{"compound": "ScPd3Si2", "space_group": "C2/m", "method": "r²SCAN", "nearest neighbours (Pd–Si) [Å]": 2.33, "nearest neighbours (Sc–Pd) [Å]": 2.89, "nearest neighbours (Sc–Si) [Å]": 2.94}
{"compound": "triclinic V13Fe2", "space_group": "P-1, #2", "method": "r²SCAN", "net magnetic moment [μB per atom]": 0.15}
{"compound": "hexagonal BaIr2In9", "space_group": "P6/mmm, #191", "method": "r²SCAN", "interband ε2 (0.5 eV)": 11, "interband ε2 (0.75 eV)": 15, "interband ε2 (1 eV)": 26, "interband ε2 (1.25 eV)": 36, "interband ε2 (1.5 eV)": 51, "interband ε2 (2 eV)": 28}
{"compound": "triclinic C2H10N12O", "space_group": "P-1, #2", "method": "r2SCAN + spin-orbit coupling", "valence spin splitting [meV]": 0.00, "valence spin splitting coefficient α [eV Å]": 0.00, "conduction spin splitting [meV]": 0.00, "conduction spin splitting coefficient α [eV Å]": 0.00}
{"compound": "tetragonal Ca3Au2Sn", "space_group": "P4/mmm, #123", "method": "r²SCAN", "electrons per atom (filled shells, Au 5d)": 9.8, "band centre from the Fermi level (filled shells, Au 5d) [eV]": -4.68, "electrons per atom (filled shells, Sn 5s)": 1.7, "band centre from the Fermi level (filled shells, Sn 5s) [eV]": -7.09, "electrons per atom (filled shells, Sn 5p)": 3.5, "band centre from the Fermi level (filled shells, Sn 5p) [eV]": -1.90}
{"compound": "orthorhombic La7Co2Zn2", "space_group": "Cmmm, #65", "method": "r²SCAN", "permittivity at 633 nm (ε1)": -3.1, "permittivity at 633 nm (ε2)": 23}
{"compound": "tetragonal ScAuP2", "space_group": "P4/nmm, #129", "method": "r²SCAN", "wavelength (dip in reflectance) [nm]": 460, "reflectance (dip in reflectance) [%]": 47}
{"compound": "La2NiIr3Al4", "space_group": "P-4m2", "method": "r²SCAN", "mean Bader charge (La) [e]": 1.59, "mean Bader charge (Ni) [e]": -1.06, "mean Bader charge (Ir) [e]": -3.08, "mean Bader charge (Al) [e]": 1.78}
{"compound": "ScIr4B4", "space_group": "P42/nmc", "method": "r²SCAN", "quadrupole coupling size (B) [MHz]": 0.545, "highest NQR line (B) [MHz]": 0.297}
{"compound": "ScZrIn", "space_group": "P63/mmc", "method": "r²SCAN", "plasma frequency [eV]": 1.50, "rms Fermi velocity [×10⁵ m/s]": 2.25, "resistivity times mean free path [×10⁻¹⁶ Ω m²]": 52.0, "lowest plasma frequency [eV]": 1.43, "highest plasma frequency [eV]": 1.62, "resistivity times mean free path along best axis [×10⁻¹⁶ Ω m²]": 47.3}
{"compound": "triclinic PbCuF5", "space_group": "P-1, #2", "method": "r2SCAN+U", "volume [Å³ per atom]": 14.6}
{"compound": "monoclinic Ce2Tc3Cu", "space_group": "C2/m, #12", "method": "r²SCAN", "field gradient Vzz (Cu) [×10²¹ V/m²]": -5.62, "field gradient's asymmetry (Cu)": 0.49, "quadrupole coupling size (Cu) [MHz]": 29.9, "highest NQR line (Cu) [MHz]": 15.5}
{"compound": "trigonal Ba3In2WO9", "space_group": "P-3m1, #164", "method": "r²SCAN", "shear modulus [GPa]": 76.2, "Young's modulus [GPa]": 194, "Poisson ratio": 0.27, "density [g/cm³]": 7.42, "hydrostatic bulk modulus [GPa]": 142, "universal anisotropy index": 0.01}
{"compound": "tetragonal Cu2NiGe", "space_group": "I4/mmm, #139", "method": "r²SCAN", "plasma frequency [eV]": 6.97, "rms Fermi velocity [×10⁵ m/s]": 7.96, "resistivity times mean free path [×10⁻¹⁶ Ω m²]": 8.37, "lowest plasma frequency [eV]": 5.59, "highest plasma frequency [eV]": 7.57, "resistivity times mean free path along best axis [×10⁻¹⁶ Ω m²]": 7.37}
{"compound": "NdNiO2", "space_group": "P4/mmm", "method": "r2SCAN+U", "net moment without 4f moments [μB per formula unit]": 0.00}
{"compound": "hexagonal Pd6SiSb2", "space_group": "P-62m, #189", "method": "r²SCAN", "plasma frequency [eV]": 4.13, "rms Fermi velocity [×10⁵ m/s]": 4.74, "resistivity times mean free path [×10⁻¹⁶ Ω m²]": 16.9, "lowest plasma frequency [eV]": 3.77, "highest plasma frequency [eV]": 4.29, "resistivity times mean free path along best axis [×10⁻¹⁶ Ω m²]": 15.2}